DFT results

compound  space group  system  method  remark  result
gaseous InMePh  -  name: methyl(phenyl)indium  r2SCAN-D4//ωB97X-D3(BJ)  not checked against measurements  vertical ionization potential 6.83 eV; adiabatic ionization energy 5.82 eV; vertical EA 0.97 eV; adiabatic electron affinity EA_ad 1.46 eV; anion VDE 1.72 eV
Sr2Pd2Al  Fdd2  after r2SCAN structural relaxation, unit cell with c < a < b  HSE06  -  product of bulk resistivity and electron mean free path for current along a, with constant mean free path 39.5 ×10⁻¹⁶ Ω m²; b-axis ρ₀λ figure of merit in the constant-mean-free-path approximation 22.3 ×10⁻¹⁶ Ω m²; (ρ₀λ)_c, constant mean free path 42.1 ×10⁻¹⁶ Ω m²; ρλ product (constant mean free path, from the direction-averaged conductivity) 32.0 ×10⁻¹⁶ Ω m²
gaseous Te(NH2)(NEtMe)  -  name: amido(ethylmethylamido)tellurium  binary-encounter-Bethe (BEB) theory on Hartree-Fock orbitals with an ωB97M-V threshold  not checked against measurements  maximum total ionisation cross section by electron impact 17.6 Å²; electron energy at the ionization cross section maximum 70 eV
polar orthorhombic ZrO2 (space group 29) with a cation-site Sn fraction of 6.25%  -  at zero stress, single quasirandom Zr30Sn2O64 supercell without domain walls, tensor axes: 1 long axis, 3 along P (P = 0 in fluorite)  r2SCAN+rVV10  not checked against measurements  piezoelectric coefficient d33 -3.4 pm/V; piezoelectric coefficient d31 -5.3 pm/V; piezoelectric coefficient d32 -2.9 pm/V; piezoelectric coefficient d15 -4.4 pm/V; piezoelectric coefficient d24 7.0 pm/V; piezoelectric strain coefficient d33,f of a laterally clamped film, along c -5.62 pm/V
bare α-Al2O3(0001)  -  surface Al atom (bonded to 3 O, and to C of the adsorbate; 0.4 Å above the adsorbate-free surface's top heavy atom; one of 2 alike) beside intact adsorbed AlMe2(OiPr), coverage 0.73 per nm²  r2SCAN on r2SCAN+rVV10 geometries  at best metastable, as a reacted form is lower  initial-state Bader charge of Al (no core hole) 2.46 e; net Bader charge of the core-ionized aluminum atom, core-hole charge included 2.84 e; difference between the highest and lowest initial-state Al 2p3/2 shifts of like atoms 0.06 eV
fluorinated wurtzite ZnO(10-10), with 11.9 F per nm²  -  reaction Zn(OH)2* → Zn vacancy + Zn(OH)2(g) at a top Zn atom (originally bonded to 4 F and 1 O), 1.34 nm² cell  RPBE//r2SCAN+rVV10  not checked against measurements; the surface is metastable, as it has a lower form  energy to desorb the etch product 1.72 eV
Cu2O(100) surface bearing 5.6 bridging OH groups per nm², representing the native oxide of copper  -  reaction OH* + Hacac → acac* + H2O (Hacac = acetylacetone (enol)), A = 1.43 nm² per cell  r2SCAN+rVV10  this method missed its lab check on barriers  activation energy from the adsorbed state 0.66 eV; transition-state energy relative to the separated reactants -0.24 eV
COS/Si(100)-(2×1)-H (one H bonded to each dimer atom)  -  coverage 0.85 per nm², reacted: its S on 1 Si, its C on 1 Si, inserted into a surface bond, and in the surface 1 Si-Si bond opened  HSE06-D3//r2SCAN+rVV10  not checked against measurements; other products may be lower  adsorption energy of the reacted state relative to the gas-phase molecule (negative if exothermic) -0.44 eV
TiN(100) (clean surface)  -  reaction [C6H6N]* + MoCl5 → Cl* + [C6H6N]MoCl4 at a full inhibitor layer of aniline (bound by aniline → C6H6N* + ½ H2; 4.5 per nm²), A = 1.78 nm² per cell  rev-vdW-DF2//r2SCAN+rVV10  not checked against measurements; other bonds change too; the top may be a constrained point on the way into the layer  transition-state energy relative to the separated reactants 1.07 eV
gas-phase dissociation Nb(NtBu)Br3 → NbBr3 + NtBu  -  -  B2GP-PLYP-D3(BJ)//ωB97X-D3(BJ)  not checked against measurements; the double hybrid and the other functionals disagree  dissociation energy at 0 K 6.20 eV
CH3C(CH2)CH3 on the (321) surface of molybdenum  -  -  detailed balance with unit sticking on optB88-vdW//rev-vdW-DF2  the same calculation in rev-vdW-DF2 missed its lab check on binding energies  base-10 logarithm of the desorption rate constant in s⁻¹ at 200 °C -0.6; base-10 logarithm of the desorption rate constant in s⁻¹ at 300 °C 2.4; base-10 logarithm of the desorption rate constant in s⁻¹ at 400 °C 4.5
bare Cu(111) substrate  -  ordered monolayer of the carboxylic acid C12H25NO2 (R-COOH → RCOO* + ½ H2, R = 11-aminoundecyl), grafting density 4.55 molecules/nm², 1 per simulation cell  rev-vdW-DF2  this kind of calculation missed its lab check; such tilts were far too large  θ_tilt of the chains (vs surface normal) 38 deg
Ti2N  P42/mnm  interstitial Ni  r²SCAN  -  local magnetic moment on Ni 0.0 Bohr magnetons; trace of the relaxation volume tensor 9.4 Å³; closest Ni-Ti contact 2.19 Å; closest Ni-N contact 2.64 Å
tantalum on the Al sublattice at the Σ3 (112)[1-10] symmetric tilt grain boundary in RuAl with the CsCl structure  -  1.15 at/nm² of solute  r²SCAN  -  smallest distance between an tantalum atom and any ruthenium atom 2.59 Å; smallest distance between an tantalum atom and any aluminum atom 3.02 Å; Bader-analysis charge state of the tantalum solute (negative = electrons gained) 1.37 e; extra boundary-normal displacement of the grains compared with the clean boundary (positive = expansion) 0.04 Å
gas-phase dissociative electron attachment e⁻ + c-C4H2F6 → C4HF6 (SMILES FC1(F)[CH]C(F)(F)C1(F)F) + H⁻  -  parent molecule: 1,1,2,2,3,3-hexafluorocyclobutane  B2GP-PLYP-D3(BJ)//ωB97X-D3(BJ)  not checked against measurements  thermochemical threshold at 0 K 3.84 eV
silicon carbodiimide nitride  Aea2  Al_i  r2SCAN with HSE06 band edges  a lower state may be missing; a charge may not be stable; an unsure finite-size correction; the carriers may be the host's own; the host's gap may be too narrow  trap level Et − Ev (-3/-4) 5.64 eV; trap depth Ec − Et (-3/-4) 0.13 eV
SiO2/Si(001) interface (model 3)  -  Si dangling bond (backed by three Si, a centre of the Pb family) with B in place of the Si near the interface, distance from interface 1 into the Si: 0.9 Å  HISS  one site in one model; shallow levels aren't counted  ground-state charge state in the p-type limit (EF at the Si VBM) 0.00 e; equilibrium defect charge for the Fermi level at EC of Si -1 e
gas-phase dissociative electron attachment e⁻ + CpH → Cp + H⁻  -  parent molecule: cyclopentadiene  B2GP-PLYP-D3(BJ)//ωB97X-D3(BJ)  not checked against measurements  thermochemical threshold at 0 K 2.90 eV
the gas-phase dissociation IrMe(CO)2⁺ → Ir(CO)2⁺ + CH3  -  -  ωB97M-V//ωB97X-D3(BJ)  not checked against measurements; a ground state's spin is unsure  dissociation energy D_0 2.84 eV
monoclinic ZrO2  P21/c  N on O's site, in its lowest form at each charge  HSE06  the supercell may bias an open shell's anisotropy; not checked against measurements  ∂E^f/∂ε_biax, (001) plane, tensile ε > 0, q = +2, EF = VBM -2 meV/%; strain derivative of the defect formation energy under uniaxial tension along [100], charge state +2, Fermi level at the VBM 14 meV/%
O dangling bond backed by a single Hf near the interface of amorphous HfO2 deposited on monolayer WSe2  -  d_int = 1.3 Å (in a-HfO2, from interface #1)  HSE06+D3(BJ)  one site in one model; a metastable level; this method missed its lab check  (+1/0) charge transition level above the VBM of monolayer WSe2 0.34 eV
cubic diamond (carbon)  -  La_C, 1E20 defects/cc, defect charge +1, free-carrier scattering off  HSE06 (partly with r2SCAN force constants) + T-matrix and Boltzmann transport  the same calculation in r2SCAN missed its lab check on dopants that give free carriers; from a small supercell, whose images affect the defect strongly  mean phonon-defect scattering rate at 4 THz (force-constant perturbation only) 0.28 ns⁻¹; mean phonon-defect scattering rate at 6 THz (force-constant perturbation only) 1.5 ns⁻¹; mean phonon-defect scattering rate at 8 THz (force-constant perturbation only) 5.1 ns⁻¹; mean phonon-defect scattering rate at 12 THz (force-constant perturbation only) 40 ns⁻¹; mean phonon-defect scattering rate at 16 THz (force-constant perturbation only) 210 ns⁻¹; mean phonon-defect scattering rate at 24 THz (force-constant perturbation only) 150 ns⁻¹
IGZO  P2/m  Vac_Ga–H_i center, Ga and Zn ordered in rows, charge -1, spin 1/2, about C1 symmetry, nucleus: In with 6 O at 2.12 to 2.26 Å, 4.76 Å from the atom with the most spin  r2SCAN on HSE06 geometries  this charge is never the stable one  NQCC of ¹¹⁵In 175 MHz; Voronoi spin population of the atom 0.000 electrons
gas-phase dissociative ionization e⁻ + AlMe(NEt2) → Al(NEt2)⁺ + CH3 + 2 e⁻  -  -  B2GP-PLYP-D3(BJ)//ωB97X-D3(BJ)  not checked against measurements  thermochemical threshold at 0 K 9.21 eV
a single F adatom on W(110)  -  -  transition-state theory on RPBE with r2SCAN+rVV10's prefactor  the same calculation in r2SCAN+rVV10 missed its lab check on barriers; only a scale, as the barrier is under 3 kT  single-path hopping rate in the most favourable direction at 400 °C 1.6e+11 s⁻¹
ligand-exchange pathway from SiHCl3 + Zn(C2H5)2 to SiHCl2CH2CH3 + Zn(C2H5)Cl in the gas phase  -  -  transition-state theory with Eckart tunneling on ωB97M-V//ωB97X-D3(BJ)  not checked against measurements  log10 of the per-collision reaction probability at 100 °C in the high-pressure limit -15.9; log10 of the per-collision reaction probability at 200 °C in the high-pressure limit -13.9; log10 of the per-collision reaction probability at 300 °C in the high-pressure limit -12.5; log10 of the per-collision reaction probability at 400 °C in the high-pressure limit -11.6
gaseous GeCl2(NMe2)2⁺  -  doublet, cation of: dichlorobis(dimethylamino)germane  ωB97X-D3(BJ)  -  ZPE 4.557 eV
the first transition state in the aqueous cleavage of the Si-N bond of Si(NH2)3-NHSi(NH2)3 (a cluster model of silicon nitride) by OH⁻  -  3 further explicit waters, etchant at 1 mol/L, associative path; at this point: Si-O forms  B3LYP-D4/C-PCM  -  Si-N bond distance (bond to the leaving group) 1.734 Å; imaginary frequency magnitude 156 cm-1; forming Si–O bond distance 2.489 Å; bond angle between the attacking and departing groups 78 deg
c-indium oxide  -  C_O–N_O center, charge +3, atom: In with 3 O at 2.16 to 2.34 Å and 1 N at 2.24 Å, 1.6 Å from the defect  HSE06 ΔSCF on r2SCAN geometries  such values missed their lab check, which had only other elements  In 3d core-level shift relative to the same site in the perfect crystal 0.76 eV; In 3d BE shift referenced to the mean over In sites in the pristine host 0.78 eV
FeSi-type AuBe  -  r2SCAN lattice parameters and atomic positions  r2SCAN+SOC + Boltzmann transport with a constant relaxation time  the same calculation in r2SCAN missed its lab check on Hall coefficients for a constant mean free path; the mean Hall coefficient's sign depends on the scattering that is assumed  normal Hall coefficient at 295 K (low field, negative for n-type conduction) -0.789 ×10⁻¹⁰ m³/C
single Cl-for-Ir substitution 4.4 Å under the mixed Al–Ir termination of IrAl(110)  -  -  BEEF-vdW on rescaled rev-vdW-DF2 geometries  the same calculation in rev-vdW-DF2 missed its lab check on pure metals  Cl_Ir defect formation energy with chemical potentials fixed by gas-phase HCl minus ½ H2 for Cl and the elemental solid for Ir 5.51 eV
a free-standing (0001) film of 2 cation layers cut from wurtzite (P63mc) GaN  -  2×2 cell, with 1 × (N³⁻ added on the positive face and N³⁻ taken off on the negative face) per 35 Å² cell, faces named by its polarization as cut  one-shot HSE06 on r2SCAN+rVV10 orbitals and geometries  not checked against measurements; the film left that phase as it relaxed, and what it became depends on the search; the phase may yet survive in DFT; rough, as the bare film leaves this phase  surface charge-pair formation energy E_f with respect to the clean film (per pair, negative when favoured) 4.710 eV